First-principles data

formula; system; functional; remark; bond distance R(C–H) [Å]; vertical distance above the highest heavy atom of the adsorbate-free surface [Å]
amorphous SiO2 surface at a coverage of 4.1 OH per nm²; "C atom (bonded to 3 H and C; C-C 1.53 Å; one of 2 alike) of intact adsorbed Hf(NEtMe)4, adsorbed at an areal density of 0.69/nm²"; r2SCAN+rVV10; "one small patch, and a learned potential made the glass; the surface is metastable, as it has a lower form; at best metastable, as a reacted form is lower"; 1.09; 2.2